Computed values

At the r2SCAN level, Ba7Al(BO3)6 [R-3, No. 148] shows a magnetisation of 0.025 T and a spin polarisation at Fermi level of -98 %.
At the HSE06 level, Tl2CdBr8 [C2/m, No. 12] shows a calculated least direct gap of 2.28 eV, a calculated band gap with spin-orbit coupling of 2.17 eV and a calculated least direct gap with spin-orbit coupling of 2.17 eV.
According to r2SCAN, YCoAg [Cmcm, No. 63] has a states at the Fermi level of 0.60 per eV per atom.
At the r²SCAN+rVV10 level, Rb2TlAgBr6 [P21/c, No. 14] shows a volume of 32.2 Å³/atom.
According to r2SCAN, La2Ni3PtSi4 [P-4m2, No. 115] has a reflectance (450 nm) of 42 %, a reflectance (550 nm) of 46 %, a reflectance (633 nm) of 46 % and a reflectance (650 nm) of 47 %.
At the r²SCAN+U level, CuNi2TeO6 [P1, No. 1] shows a site moments (Cu) of 0.72 μB.
At the r2SCAN level, CeCuSn [P63mc, No. 186] shows a calculated band gap of 0.00 eV.
According to r2SCAN, PdCu2Au [Pmmn, No. 59] has an interband ε2 (0.5 eV) of 26, an interband ε2 (0.75 eV) of 12, an interband ε2 (1 eV) of 18, an interband ε2 (1.25 eV) of 21, an interband ε2 (1.5 eV) of 20 and an interband ε2 (2 eV) of 14.
According to r2SCAN, Pd4Ge [Cmmm, No. 65] has a nearest neighbours (Pd–Ge) of 2.47 Å.
According to r²SCAN+U, LiFeF6 [P42nm, No. 102] (remark: elastically unstable) has an elastic constant (C11) of 26.1 GPa, an elastic constant (C12) of 40.3 GPa, an elastic constant (C13) of 17.0 GPa, an elastic constant (C33) of 52.6 GPa, an elastic constant (C44) of 13.9 GPa and an elastic constant (C66) of 16.3 GPa.
At the r²SCAN+rVV10 shifted to the HSE06 gap level, Rb2Hg3Cl8 [C2/m, No. 12] shows an onset of direct absorption at 1 per μm of 4.33 eV, a calculated onset above band gap of 0.18 eV, an onset of direct absorption at 10 per μm of 4.67 eV, a direct absorption at 589 nm of 0.00 per μm and an efficiency of an ideal solar cell 0.5 μm thick by direct absorption of 0.0 %.
At the HSE06 level, CsCeScS5 [Cmcm, No. 63] shows a calculated band gap of 1.70 eV.
According to r²SCAN+U+rVV10, RbAg2MnCl6 [P-1, No. 2] has a net moment of 0.00 μB/atom.
According to r2SCAN, CeBeGeH [P4/nmm] has a nearest neighbours (Be–Ge) of 2.39 Å and a nearest neighbours (Ce–H) of 2.39 Å.
At the r2SCAN level, Y5ON4 [Immm] shows a resistivity times mean free path along worst axis of 32.7 ×10⁻¹⁶ Ω m².
According to r²SCAN+rVV10, BaPd2Se4 [P21/m, No. 11] has a shear modulus of 17.7 GPa, a Young's modulus of 47.0 GPa, a Poisson ratio of 0.33, a density of 6.32 g/cm³, a hydrostatic bulk modulus of 44.8 GPa and a universal anisotropy index of 0.89.